## (112̄0)-oriented MnLa₂MgO₆ surface [R3̄, rhombohedral], 11.0 Å thick film
PBEsol results
conduction band minimum below the vacuum level: 4.17 eV

## Mg₄RbSb₃ [P4/mmm, tetragonal], neutral point defect Cuᵢ, supercell size: 32 atoms, reference: pure elements
vdW-DF3-opt2 results
remark: doubtful: it includes the strain energy of another functional's geometry
E_form: 1.32 eV

## AgAl [P21/m], neutral Ne interstitial, 32-atom cell, Ag-rich
MACE-MPA-0 (machine-learned potential) results
E_form: 0.17 eV

## BiAu, (110) thin film, thickness of about 10 Å, with substitution of the outermost Au by Cu
PBEsol results
workfunction: 4.26 eV